[r2SCAN] PbP [I4mm]: Fermi velocity (RMS average) = 12.41 10⁵ m/s, ωp,a = 8.20 eV, intraband plasma frequency for b-axis polarisation = 8.20 eV, Drude plasma frequency for E ∥ c = 2.27 eV
[r2SCAN] KBaNb2O5F [P4/mmm]: Fermi velocity (RMS average) = 6.51 10⁵ m/s, ωp,a = 4.76 eV, intraband plasma frequency for b-axis polarisation = 4.76 eV, Drude plasma frequency for E ∥ c = 0.89 eV
[r2SCAN] Ba3BiN6 [Pm-3]: Fermi velocity (RMS average) = 1.20 10⁵ m/s, ωp,a = 0.89 eV, intraband plasma frequency for b-axis polarisation = 0.89 eV, Drude plasma frequency for E ∥ c = 0.89 eV
[r2SCAN] Ta6Te5 [Cmcm]: Fermi velocity (RMS average) = 1.87 10⁵ m/s, ωp,a = 0.32 eV, intraband plasma frequency for b-axis polarisation = 0.75 eV, Drude plasma frequency for E ∥ c = 1.96 eV, Drude plasma frequency anisotropy ratio at the r2SCAN level (largest over second largest of the three axes) = 2.6
[r2SCAN] Sr2ZrNbO6 [P21/c]: Fermi velocity (RMS average) = 3.47 10⁵ m/s, ωp,a = 2.16 eV, intraband plasma frequency for b-axis polarisation = 2.69 eV, Drude plasma frequency for E ∥ c = 2.38 eV
[r2SCAN] MgTa3N4 [P6_3/mmc]: Fermi velocity (RMS average) = 3.18 10⁵ m/s, ωp,a = 3.56 eV, intraband plasma frequency for b-axis polarisation = 3.56 eV, Drude plasma frequency for E ∥ c = 2.05 eV
[r2SCAN] TlMoS2 [P6_3/mmc]: Fermi velocity (RMS average) = 6.39 10⁵ m/s, ωp,a = 5.66 eV, intraband plasma frequency for b-axis polarisation = 5.66 eV, Drude plasma frequency for E ∥ c = 3.11 eV
[r2SCAN] TaMo [P4/nmm]: Fermi velocity (RMS average) = 7.85 10⁵ m/s, ωp,a = 7.61 eV, intraband plasma frequency for b-axis polarisation = 7.61 eV, Drude plasma frequency for E ∥ c = 7.06 eV
[r2SCAN] NaY2S3 [P63/mmc]: Fermi velocity (RMS average) = 6.27 10⁵ m/s, ωp,a = 3.93 eV, intraband plasma frequency for b-axis polarisation = 3.93 eV, Drude plasma frequency for E ∥ c = 0.96 eV
[r2SCAN] CdI2-type palladium ditelluride: Fermi velocity (RMS average) = 7.80 10⁵ m/s
[r2SCAN] CoTiTe [F-43m]: Fermi velocity (RMS average) = 2.16 10⁵ m/s, ωp,a = 2.84 eV, intraband plasma frequency for b-axis polarisation = 2.84 eV, Drude plasma frequency for E ∥ c = 2.84 eV
[r2SCAN] Ba2BiHfO6 [Fm-3m]: Fermi velocity (RMS average) = 4.38 10⁵ m/s, ωp,a = 2.69 eV, intraband plasma frequency for b-axis polarisation = 2.69 eV, Drude plasma frequency for E ∥ c = 2.69 eV
[r2SCAN] Sn5Bi6 [R-3m]: Fermi velocity (RMS average) = 11.27 10⁵ m/s, ωp,a = 7.25 eV, intraband plasma frequency for b-axis polarisation = 7.25 eV, Drude plasma frequency for E ∥ c = 6.50 eV
[r2SCAN] TiCuAu3 [Cm]: Fermi velocity (RMS average) = 3.28 10⁵ m/s, ωp,a = 2.57 eV, intraband plasma frequency for b-axis polarisation = 3.34 eV, Drude plasma frequency for E ∥ c = 2.44 eV
[r2SCAN] Ag4CdSn [F-43m]: Fermi velocity (RMS average) = 10.94 10⁵ m/s, ωp,a = 5.77 eV, intraband plasma frequency for b-axis polarisation = 5.77 eV, Drude plasma frequency for E ∥ c = 5.77 eV
[r2SCAN] CaY2S3 [P63/mmc]: Fermi velocity (RMS average) = 6.41 10⁵ m/s, ωp,a = 3.56 eV, intraband plasma frequency for b-axis polarisation = 3.56 eV, Drude plasma frequency for E ∥ c = 3.77 eV